First-principles data

compound & symmetry & functional & remark & enthalpy of mixing ΔH_mix from the P4/nmm end members LuOBr and BiOBr [meV per atom] \\
\hline
LuBi3O4Br4 & I4mm & PBEsol & doubtful: it includes the strain energy of another functional's geometry & 21.60 \\